MnNi5Fe2 in I4/mmm, -1% biaxial strain in the (001) plane | MEAM (force field) | volume 11.3 Å³ per atom
WSn2O6 in P4_2/mnm | LAK | density of states within about 0.4 eV of the Fermi level 0.207 states/eV per atom
SrHOI in P6_3mc | r²SCAN | formation energy -2.08 eV per atom
Pd3TeSSe4 in P3m1, +1.5% biaxial strain in the (0001) plane, other dimensions held | r²SCAN | density of states within about 0.2 eV of the Fermi level 0.420 states/eV per atom
AlGa3Sn4O14 in P1 | r²SCAN | hole mass (harmonic mean over directions) 1.504 m_e
Ca2BiI in R-3m | evGW0@PBEsol | computed band gap 1.84 eV
Sr4In4AsP3 in Pm | SG4 | computed band gap 0.00 eV
CoPd2Zn in P4mm | PBEsol+DMFT | largest lasting moment of a d shell in the paramagnet 1.524 μB | largest instantaneous moment of a d shell 1.795 μB | mass enhancement of the quasiparticles 6.500